Computed values

Task: estimate the r2SCAN+SOC result for Nb2Cu (001) (space group P4/nmm) (t_film = 9.0 Å) (remark: doubtful: it includes the strain energy of another functional's geometry).
Answer: γ_surf 3.00 J/m^2

Q: What does TM give for Sc6RhAs2 (10-10) (space group P-62m) (t_film = 6.3 Å) (remark: doubtful: it includes the strain energy of another functional's geometry)?
A: The γ_surf is 1.22 J/m^2.

Q: What does HISS give for W4Rh5Zn (110) (space group P4/mmm) (t_film = 7.8 Å) (remark: doubtful: it includes the strain energy of another functional's geometry)?
A: The γ_surf is 3.22 J/m^2.

Q: What does HSE06 give for the (110) surface of Ba2LaAu (space group P4mm) (13.8 Å film) (remark: doubtful: it includes the strain energy of another functional's geometry)?
A: The γ_surf is 0.39 J/m^2.

Q: What does r2SCAN+D3(BJ) give for YBiO4 (010) (space group C2/c) (t_film = 5.5 Å)?
A: The γ_surf is 1.57 J/m^2.

Task: estimate the HSE06 result for BaAs3 (001) (space group P21/c) (t_film = 8.5 Å) (remark: doubtful: it includes the strain energy of another functional's geometry).
Answer: γ_surf 0.51 J/m^2

Task: estimate the CHGNet 0.3.0 (machine-learned potential) result for GdHg (110) (space group Pm-3m) (t_film = 7.8 Å).
Answer: γ_surf 0.45 J/m^2

Q: What does PET-OMat-S (machine-learned potential) give for the (110) surface of Cs2TlMnCl6 (space group Fm-3m) (14.9 Å film)?
A: The γ_surf is 0.12 J/m^2.

Q: What does N12 give for the (001) surface of CdTe (cadmium telluride) (space group Pmmn) (t_film = 13.8 Å) (remark: doubtful: it includes the strain energy of another functional's geometry)?
A: The γ_surf is 0.37 J/m^2.

Q: What does PET-OMAD-S (machine-learned potential) give for AgCu4 (101) (space group P4/nmm) (t_film = 10.7 Å)?
A: The γ_surf is 1.70 J/m^2.

Task: estimate the r2SCAN result for HfZrAg (100) (space group I4mm) (t_film = 6.4 Å).
Answer: γ_surf 1.90 J/m^2

Q: What does r2SCAN give for the (100) surface of TiAl6 (space group C2/m) (9.5 Å film)?
A: The γ_surf is 1.00 J/m^2.